CsCuO (space group #139), (101) surface plane by DFT-r2SCAN => surface energy 0.29 J/m²
L10 TiGa by DFT (LDA) => volume 14.6 Å³ per atom
Bi4SiTe7 (space group P-3m1) by r2SCAN+rVV10 => formation energy -0.17 eV per atom
HfTiRe (space group #74), (112) surface plane by DFT-r2SCAN => work function 3.76 eV
Cd7ZnTe8 (space group #216), point defect Ge_Te by the study of a defect (r2SCAN+rVV10, against HSE06's band edges, with one trapped carrier's self-interaction removed) => defect's formation energy in mid-gap, under the growth that favours it 1.88 eV, defect's formation energy in mid-gap on its cheapest site, under the growth that favours it 1.88 eV
NdAlGe2O7 (space group #14) by DFT-HSE06 => formation energy -2.52 eV per atom
LaCu (space group #63) by DFT-r2SCAN => density 6.73 g/cm³, cohesive energy 4.06 eV/atom
Sr2Ga3 (space group #63) by DFT-r2SCAN => formation energy -0.55 eV per atom
chalcopyrite InGaP2 by DFT-r2SCAN => bulk modulus 77 GPa
PtSnSe (space group #198) by DFT-HSE06 => calculated band gap 0.78 eV
Ti3GeO8 (space group #71) by DFT-HSE06 => complexity factor of the electrons in HSE06 1.7, electron mass in HSE06, in the lightest direction 0.65 mₑ, electron mass in HSE06, in the heaviest direction 6.53 mₑ, least vertical distance from the electrons' band to the next, near its edge, in HSE06 0.48 eV, assured complexity factor of the electrons in HSE06 1.7, assured density-of-states mass of the electrons in HSE06 1.41 mₑ
Ag4Si (space group #87) by DFT-r2SCAN => density 9.09 g/cm³, energy above competing phases 173 meV/atom, cohesive energy 3.06 eV/atom, states at Fermi level 0.27 per eV per atom
LaNi4Sb3O12 (space group P1) by r2SCAN+U+rVV10 => density 6.71 g/cm³, energy above competing phases 93 meV/atom
Sm2MgPdO6 (space group P21/c), C on O's site by the study of a defect (r2SCAN, against HSE06's band edges) => defect's formation energy in mid-gap, under the growth that favours it 8.48 eV
Ce3Al4Si6 (space group #164) by DFT-r2SCAN (remark: the magnetic order is undecided) => magnetic moment 0.24 μB per atom
KSi2BO6 (space group #19) by DFT-r2SCAN => formation energy -2.85 eV per atom
BiZn8In7Al8O32 (space group C2/m), (11-1) surface by DFT-r2SCAN => surface energy 1.43 J/m²
SrCa3Hf4O12 (space group #6) by DFT-r2SCAN => shear modulus 99 GPa, Young's modulus 249 GPa
ScCo2Ni2InSn2 (space group #115), (100) surface plane, slab: large by DFT-r2SCAN => adsorption energy of S by r2SCAN -3.28 eV
CsInP2S7 (space group #5) by a calculation of effective masses (r2SCAN on HSE06's structure, without spin-orbit coupling) => holes' distance to the next band at their edge 0.23 eV
AlOF (space group #62), point defect H_i by r2SCAN, against HSE06's band edges => defect's donor level, below the conduction-band bottom 2.40 eV, defect's acceptor level, above the valence-band top 4.87 eV, defect's deepest level, from the nearer band edge 2.40 eV, formation energy of interstitial H⁺ at the valence-band top -1.86 eV
alpha-RbN3 by DFT-r2SCAN => bulk modulus 21 GPa; vs observed: bulk modulus = 24 GPa
Bi2NiO6 (space group #136) by DFT-r2SCAN => largest atomic moment 1.59 μB, magnetisation 0.00 T, lead of parallel spins over the best other order -17 meV per magnetic atom
Ca3Ga2P4 (space group #15) by DFT-r2SCAN => electronic permittivity by r2SCAN 8.63
Ti4NH (space group #164) by DFT-r2SCAN => volume 12.2 Å³ per atom
Fe4Ni15Sn (space group #123) by DFT-r2SCAN => density 9.05 g/cm³, energy above competing phases 13 meV/atom, cohesive energy 4.70 eV/atom, states at Fermi level 0.57 per eV per atom
CdZn4Se5 (space group #119) by HSE06 with spin-orbit coupling where it matters, averaged at 300 K, over all directions => mean hole mass in HSE06 0.70 mₑ
Cs8Cu16AuV7Se32 (space group P1) by r2SCAN+rVV10 => calculated band gap 0.18 eV
Hf3Co2Zn3 (space group #189), (30-31) surface plane by DFT-r2SCAN => surface energy 1.95 J/m²
CuSiO3 (space group #51), point defect Vac_O×, O-rich growth conditions by DFT-r2SCAN => formation energy 4.60 eV
Cu3MgFe2O8 (space group #166) by r2SCAN+U => largest atomic moment 3.71 μB, magnetisation 0.41 T, size of the spin polarisation at Fermi level 100 %, lead of parallel spins over the best other order -180 meV per magnetic atom
CrNi6Sn (space group #187) by DFT-r2SCAN => density 9.16 g/cm³, energy above competing phases 62 meV/atom, cohesive energy 4.34 eV/atom, states at Fermi level 1.01 per eV per atom